DFT results

crystal	space group	case	functional	remark	result
FePt2Zn	P4/mmm	+2.4% biaxial strain in the (001) plane	SOGGA	-	electronic DOS in a window of about ±0.2 eV centered on the Fermi energy 0.455 states/eV per atom; average band velocity magnitude at EF 5.450 10⁵ m/s; spin polarisation in the vicinity of the Fermi level -45.02 %; max. atomic spin moment ms 3.003 μ_B; orbital magnetic moment of the most magnetic element 0.057 μ_B; ΔE vs. the undeformed cell 12.35 meV atom⁻¹
Cu3GeTe4	I-42m, tetragonal	-	DFT-HSE06	-	calculated E_gap 0.00 eV
Pd9NiSn2	P4/mmm, tetragonal	-	PET-OMat-S (machine-learned potential)	without LO-TO splitting	highest optical phonon frequency at Γ 204 cm⁻¹
Co3AgAu2Sb6	R-3, rhombohedral	-	DFT-PBEsol	-	volume 19.4 A^3/atom
Ag3AuHg2O8	P-1, triclinic	+1% uniaxial strain along [100]	DFT-r2SCAN	-	volume 13.0 A^3/atom
NaBa2PtO6	P4/mmm, tetragonal	-	DFT-r2SCAN	-	density ρ 6.861 g/cc; nearest-neighbor distance averaged over all atoms 2.169 angstrom; length of lattice vector a 4.152 angstrom; unit-cell edge length c 8.266 angstrom; avg. NN distance at the Na site (4 neighbors) 2.076 angstrom
CaAu4Bi4	I4/m	-	DFT-r2SCAN	-	formation enthalpy -0.24 eV atom⁻¹
YSc3In2N6	Amm2, orthorhombic	-2.4% biaxial strain in the (001) plane	DFT-r2SCAN	-	length of lattice vector a 4.534 angstrom; unit-cell parameter b 4.534 angstrom; unit-cell edge length c 14.16 angstrom; density ρ 6.134 g/cc; nearest-neighbor distance averaged over all atoms 2.255 angstrom; smallest first-neighbour distance of indium 2.267 angstrom